Computed values

| formula | symmetry | functional | remark | net magnetic moment [μB per atom] |
|---|---|---|---|---|
| natrochalcite (Cu₂NaH₃S₂O₁₀) | - | DFT (r2SCAN) | - | 0.0 |
| triclinic TaMn₂CoO₆ | P1, #1 | DFT (r2SCAN) | - | 0.6 |
| rhombohedral Sn₂K₂O₃ | - | DFT (r2SCAN) | - | 0.0 |
| tetragonal Cu₂Mn₂BaAs₃ | P4̄m2, #115 | DFT (r2SCAN) | - | 0.0 |
| monoclinic LaBr₂Cl | P2₁/m, #11 | r²SCAN+rVV10 | - | 0.0 |
| tetragonal AlCsGe₂O₆ | I4₁/a, #88 | r²SCAN+rVV10 | - | 0.0 |
| triclinic Co₂F₇ | P1̄, #2 | r²SCAN+U | - | 1.0 |
| Ba2ScSbO6 | Fm-3m | DFT-PBE | - | 0.0 |
| Li4Au2BiSb | Amm2 | DFT (r2SCAN) | - | 0.0 |
| YCrVO7 | P1 | r²SCAN+U | - | 0.0 |
| rhombohedral InScF₆ | R3̄, #148 | r²SCAN0 | - | 0.0 |
| UZr2TaN4 | P3m1 | DFT (r2SCAN) | the magnetic order is undecided | 0.0 |
| rhombohedral SrHfB₂O₆ | R3̄c, #167 | DFT (r2SCAN) | - | 0.0 |
| Co2Ni2Zn | I4/mmm | DFT (r2SCAN) | - | 0.0 |
| orthorhombic GaAu₂La | Cmcm, #63 | DFT-PBE | - | 0.0 |
| B9O | C2/m | DFT (r2SCAN) | - | 0.0 |
| tetragonal CuNi₅P | P4/mmm, #123 | DFT (r2SCAN) | - | 0.0 |
| monoclinic Nb₂Pt₃Rb₂O₁₂ | C2/m, #12 | r²SCAN+rVV10 | - | 0.0 |
| trigonal CsBiSe₂O₈ | P3̄, #147 | DFT (r2SCAN) | - | 0.0 |
| orthorhombic Os₂KO₆ | Amm2, #38 | DFT-PBE | - | 0.0 |
| POF3 | P-3m1 | DFT-PBE | - | 0.0 |
| rhombohedral BaK₂Ge₄ | R3m, #160 | DFT (r2SCAN) | - | 0.0 |
| trigonal GeSb₃AsTe₄ | P3m1, #156 | r²SCAN+rVV10 | - | 0.0 |
| cubic SnKCl₃ | Pm3̄m, #221 | HSEsol | - | 0.0 |